First-principles data

* monoclinic Mg17IrAl11 (Cm, no. 8): r2SCAN meta-GGA plasma frequency ω_p 3.37 eV, root mean square (RMS) electron velocity on the Fermi surface 4.98 ×10⁵ m/s, product of resistivity and mean free path 23.3 ×10⁻¹⁶ Ω m², smallest principal plasma frequency 3.24 eV, highest plasma frequency ω_p in any direction 3.53 eV, resistivity–mean free path product along the best axis 21.2 ×10⁻¹⁶ Ω m²
* tetragonal NiPt4Cu3 (I4/mmm, no. 139): r2SCAN meta-GGA average QTAIM atomic volume of Ni 9.9 Å³, average QTAIM atomic volume of Pt 16.8 Å³, average QTAIM atomic volume of Cu 10.0 Å³
* tetragonal La5InSe8 (I-4, no. 82): r2SCAN meta-GGA r2SCAN band gap before spin-orbit correction 0.95 eV
* orthorhombic BaNiIn2 (Cmcm, no. 63): r2SCAN meta-GGA Ni quadrupolar coupling constant C_Q (absolute value) 7.40 MHz, highest pure quadrupole resonance frequency of nickel 4.08 MHz, zz component of the In electric-field-gradient tensor in its principal axis system 9.19 ×10²¹ V/m², In-site field-gradient asymmetry parameter 0.14, In quadrupolar coupling constant C_Q (absolute value) 172 MHz, highest pure quadrupole resonance frequency of indium 28.5 MHz
* tetragonal ZrNb2Tc3 (P4/mmm, no. 123): r2SCAN meta-GGA average Bader charge of Zr 1.36 e, average Bader charge of Nb 1.00 e, average Bader charge of Tc -1.12 e
* PtAuSb (C2/m): r2SCAN meta-GGA volume 20 Å^3/atom
* Sr3Bi5 (Fdd2): r²SCAN+rVV10 Fermi-level density of states 0.50 per eV per atom
* monoclinic K2Os(NO)(NO2)2Cl3 (P21/m, no. 11): r²SCAN+SOC valence-band spin splitting Δ_v 0.00 meV, valence-band spin-splitting strength α_v 0.00 eV Å, conduction band spin-splitting energy 0.00 meV, SOC-induced spin-splitting parameter α (conduction band) 0.00 eV Å